Simulation summary

Task: estimate the HSE06 result for Mn on C's site in C [Fd-3m] (charge +1, spin 1, about C3v symmetry, nucleus: Mn with 12 C at 1.77 to 2.56 Å, part of the defect and with the most spin) (remark: not checked against measurements).
Answer: ⁵⁵Mn NQCC (eQV_zz/h) 1.05 MHz

Q: What does r2SCAN on HSE06 geometries give for N-site P next to Ga-site Mn in wurtzite GaN (charge +2, spin 1, about C3v symmetry, nucleus: Mn with 3 N at 1.80 Å and 1 P at 2.16 Å, part of the defect and with the most spin) (remark: not checked against measurements)?
A: The ⁵⁵Mn NQCC (eQV_zz/h) is 15.2 MHz.

Task: estimate the HSE06 result for B-site Mn in zincblende BN (charge -1, spin 5/2, about Td symmetry, nucleus: Mn with 4 N at 1.86 Å, part of the defect and with the most spin) (remark: not checked against measurements).
Answer: ⁵⁵Mn NQCC (eQV_zz/h) 0.00 MHz